formula & case & functional & remark & result \\
\hline
β-Si$_{3}$N$_{4}$(0001) surface with 6.0 NH$_{2}$/nm² and 6.0 NH/nm² & reaction N-H* + SiHMe3 → N-SiMe3* + H2 (first ligand exchange), computational cell spanning 1.50 nm^2 & transition-state theory on HSE06-D3(BJ)//r²SCAN+rVV10 & r2SCAN+rVV10 missed its lab check on barriers & log10 of the rate constant (s⁻¹) for reaction from the adsorbed state at 300 °C -2.9; log10 of the rate constant (s⁻¹) for reaction from the adsorbed state at 400 °C -0.7 \\
hydroxylated MgO(111), with 13.1 bridging OH per nm² & reaction O-H* + ZnEt2 → O-ZnEt* + C2H6 (first ligand exchange), 0.91 nm² cell & transition-state theory on rev-vdW-DF2//r²SCAN+rVV10 & r2SCAN+rVV10 missed its lab check on barriers & log10 of the rate constant (s⁻¹) for reaction from the adsorbed state at 100 °C 4.2; log10 of the rate constant (s⁻¹) for reaction from the adsorbed state at 200 °C 6.0; log10 of the rate constant (s⁻¹) for reaction from the adsorbed state at 300 °C 7.2; log10 of the rate constant (s⁻¹) for reaction from the adsorbed state at 400 °C 8.0 \\
clean GaAs(001)-c(4×4)α & reaction GaCl3(g) → GaCl2* + Cl* (dissociative adsorption; GaCl2 goes to the As atom and Cl to the Ga atom) at the two atoms of one dimer (bare Ga and bare As), the dimer is the middle one of its block, 1.28 nm² cell & transition-state theory on HSE06-D3(BJ)//r²SCAN+rVV10 & r2SCAN+rVV10 missed its lab check on barriers & log10 of the rate constant in s⁻¹ from the adsorbed state at 400 °C 9.3; log10 of the rate constant in s⁻¹ from the adsorbed state at 550 °C 9.9; log10 of the rate constant in s⁻¹ from the adsorbed state at 700 °C 10.3 \\
non-crystalline Ta$_{2}$O$_{5}$ with 4.7 surface OH per nm² & reaction O-Ti(NMe2)3* + H2O → O-Ti(NMe2)2(OH)* + HNMe2 (co-reactant's ligand exchange; following O-H* + Ti(NMe2)4 → O-Ti(NMe2)3* + HNMe2; the grafted Ti is bonded to two O and one OH of the surface), 1.27 nm² simulation cell & transition-state theory on r²SCAN+rVV10 & this method missed its lab check on barriers; a barrierless path may exist; a higher saddle may lie on the way; a lower path may exist; one patch of a glass that a learned potential made; other bonds change too & log10 of the rate constant in s⁻¹ from the adsorbed state at 100 °C 7.5; log10 of the rate constant in s⁻¹ from the adsorbed state at 200 °C 9.0; log10 of the rate constant in s⁻¹ from the adsorbed state at 300 °C 9.9; log10 of the rate constant in s⁻¹ from the adsorbed state at 400 °C 10.5 \\